Computed values

formula	case	method	remark	thermochemical threshold at 0 K [eV]
gas-phase dissociative ionization e⁻ + W(NtBu)2(NMe2) → W(NtBu)2 + NMe2⁺ (rearranged) + 2 e⁻	-	PBE0-D3(BJ)//ωB97X-D3(BJ)	not checked against measurements	9.78
the gas-phase dissociative electron attachment e⁻ + MoCp(NO) → MoCp + NO⁻	-	CCSD(T)//ωB97X-D3(BJ)	not checked against measurements; some of this molecule's thresholds have a large triples correction; a ground state's spin is unsure	3.56
gas-phase dissociative electron attachment e⁻ + SnMe2(OMe)2 → SnMe2(OMe) + OCH3⁻	-	CCSD(T)//ωB97X-D3(BJ)	not checked against measurements	2.06
gas-phase dissociative ionization e⁻ + P(SMe)3 → P(SMe)2 + SMe⁺ (rearranged) + 2 e⁻	-	B2GP-PLYP-D3(BJ)//ωB97X-D3(BJ)	not checked against measurements	10.48
gas-phase ion-pair formation e⁻ + Fe(dmbd)(CO)3 → Fe(CO)3⁻ + dmbd⁺ + e⁻	dmbd: 2,3-dimethylbutadiene	r2SCAN-D4//ωB97X-D3(BJ)	not checked against measurements; the double hybrid and the other functionals disagree; a ground state's spin is unsure	9.02
gas-phase dissociative ionization e⁻ + Co(MeCp)(C4H6) → Co(C4H6)⁺ + MeCp + 2 e⁻	ligand: butadiene	ωB97M-V//ωB97X-D3(BJ)	not checked against measurements	9.96
the gas-phase ion-pair formation e⁻ + SiF3(iPr-amd) → SiF2(iPr-amd)⁺ + F⁻ + e⁻	iPr-amd: N,N'-diisopropylacetamidinato	B2GP-PLYP-D3(BJ)//ωB97X-D3(BJ)	not checked against measurements	8.01
gas-phase dipolar dissociation e⁻ + WCl$_{5}$(thf) → WCl$_{5}$⁻ + THF⁺ + e⁻	thf: tetrahydrofuran	ωB97M-V//ωB97X-D3(BJ)	not checked against measurements	6.74
the gas-phase dissociative electron attachment e⁻ + SiMe3(NHtBu) → SiMe2(NHtBu)⁻ + CH3	-	CCSD(T)//ωB97X-D3(BJ)	not checked against measurements	2.96
the gas-phase dissociative ionization e⁻ + AlMe(NMe2)2 → AlMe(NMe2) + NMe2⁺ (rearranged) + 2 e⁻	-	ωB97M-V//ωB97X-D3(BJ)	not checked against measurements	9.77
the gas-phase dissociative ionization e⁻ + GaCl(NMe2) → GaCl + NMe2⁺ (rearranged) + 2 e⁻	-	ωB97M-V//ωB97X-D3(BJ)	not checked against measurements	6.49
gas-phase dissociative electron attachment e⁻ + CrCp(NH2) → CrCp + NH2⁻	-	r2SCAN-D4//ωB97X-D3(BJ)	not checked against measurements	3.20
gas-phase dissociative ionization e⁻ + Y(OMe)3 → Y(OMe)2 + OCH3⁺ (rearranged) + 2 e⁻	-	CCSD(T)//ωB97X-D3(BJ)	not checked against measurements	11.95
gas-phase dissociative ionization e⁻ + YCp2Br → YCpBr + Cp⁺ + 2 e⁻	-	ωB97M-V//ωB97X-D3(BJ)	not checked against measurements	12.92
gas-phase ion-pair formation e⁻ + La(NH2)(NEtMe)2 → La(NH2)(NEtMe)⁺ + NEtMe⁻ + e⁻	-	r2SCAN-D4//ωB97X-D3(BJ)	not checked against measurements	7.35
gas-phase dissociative ionization e⁻ + GaCl2(hfac) → GaCl(hfac)⁺ + Cl + 2 e⁻	hfac: hexafluoroacetylacetonato	B2GP-PLYP-D3(BJ)//ωB97X-D3(BJ)	not checked against measurements	11.64
gas-phase dissociative ionization e⁻ + LaH(OiPr)2 → LaH(OiPr) + OiPr⁺ (rearranged) + 2 e⁻	-	ωB97M-V//ωB97X-D3(BJ)	not checked against measurements	10.48
the gas-phase ion-pair formation e⁻ + Ga(NH2)(NHtBu)2 → Ga(NH2)(NHtBu)⁻ + NHtBu⁺ (rearranged) + e⁻	-	r2SCAN-D4//ωB97X-D3(BJ)	not checked against measurements	6.84
reaction Fe(CO)$_{3}$(PF$_{3}$)(g) + e⁻ → Fe(CO)$_{3}$⁺(g) + PF$_{3}$⁻(g) + e⁻	-	B2GP-PLYP-D3(BJ)//ωB97X-D3(BJ)	not checked against measurements; a ground state's spin is unsure; spin-contaminated	9.50
reaction WCl$_{5}$(OH)(g) + e⁻ → WCl$_{5}$(g) + OH⁻(g)	-	CCSD(T)//ωB97X-D3(BJ)	not checked against measurements; some of this molecule's thresholds have a large triples correction	1.10
the gas-phase dissociative ionization e⁻ + TaCl3Br2 → TaCl3Br + Br⁺ + 2 e⁻	-	CCSD(T)//ωB97X-D3(BJ)	not checked against measurements	14.57
gas-phase ion-pair formation e⁻ + Pt(CO)3(py) → Pt(CO)2(py)⁻ (as loosely held pieces) + CO⁺ + e⁻	py: pyridine	ωB97M-V//ωB97X-D3(BJ)	not checked against measurements	14.22
gas-phase dissociative electron attachment e⁻ + Pt(CO)3(CNMe) → Pt(CO)3 + CNMe⁻ (as loosely held pieces)	CNMe: methyl isocyanide	ωB97M-V//ωB97X-D3(BJ)	not checked against measurements	1.02
gas-phase dissociative electron attachment e⁻ + GeMe3(NiPr2) → GeMe3 + NiPr2⁻	-	B2GP-PLYP-D3(BJ)//ωB97X-D3(BJ)	not checked against measurements	2.44